Simulation summary

r²SCAN+D3(BJ) predicts that tetragonal fluorine (I4/m, No. 87) (at a pressure of 1 GPa) has a lowest q = 0 optical phonon frequency ν_opt (minus sign if imaginary) of -83.11 cm-1.

r²SCAN+SOC predicts that cubic Cu3HfS4 (P-43m, No. 215) has a mean atomic volume of 21 A^3/atom.

LDA predicts that tetragonal SnInZr2 (P4/mmm, No. 123) has a mean atomic volume of 21 A^3/atom.

HSE12s predicts that orthorhombic Zn2La2Ba (Cmmm, No. 65) has a bulk modulus B0 of 18 GPa.

LDA gives cubic WZrK2O6 (Fm-3m, No. 225) a mean atomic volume of 13 A^3/atom.

BEEF-vdW gives Sc4CuAgGa6 (Fmm2) an enthalpy of formation of -0.5 eV atom⁻¹.

PBEsol gives orthorhombic Sc2Se2Te (Immm, No. 71) a mean atomic volume of 26 A^3/atom.

DD-RSH-CAM predicts that CsNaO (P4/nmm) has a computed minimum direct band gap of 3.631 eV.

MGGAC gives monoclinic LuLaSi2O7 (C2, No. 5) a computed minimum direct band gap of 5.598 eV.

SCAN+rVV10 predicts that rhombohedral ScNa2O6Cl (R-3, No. 148) has an enthalpy of formation of -1.3 eV atom⁻¹.

PBEsol predicts that tetragonal ZnCuBaAs2 (I-4m2, No. 119) has a N(E) within ~0.2 eV of EF of 0.377 states/eV per atom, a G_VRH of 26.50 GPa, a polycrystalline Young's modulus (Hill) of 69.50 GPa, an elastic stiffness c11 of 122.3 GPa, an elastic stiffness c12 of 26.19 GPa and an elastic stiffness c13 of 51.79 GPa.

HSEsol+SOC predicts that orthorhombic Al2AgBaSi (Imm2, No. 44) has a N(E) within ~0.2 eV of EF of 0.210 states/eV per atom.